DFT results

transition-state theory on rev-vdW-DF2//r²SCAN+rVV10 gives the reaction [C2H5O]* + MoF6 → F* + [C2H5O]MoF5 at a full inhibitor layer of ethanol (bound by EtOH + OH* → C2H5O* + H2O; 3.4 per nm²) on amorphous SiO₂ with 4.1×10¹⁴ OH/cm² (1.45 nm² cell, gas at 10 Pa) (remark: not checked against measurements; one patch of a glass that a learned potential made; the slab has a lower form; with estimated vibrations) a log10 of the net rate per site in s⁻¹ at 250 °C, ignoring competing reactions of -7.0, a log10 of the net rate per site in s⁻¹ at 400 °C, ignoring competing reactions of -5.5 and a log10 of the net rate per site in s⁻¹ at 550 °C, ignoring competing reactions of -4.5.